{"compound": "ordered Hf₀.₅Zr₀.₅N", "space_group": "R-3m", "method": "DFT (LDA)", "bulk modulus B_0 [GPa]": 292}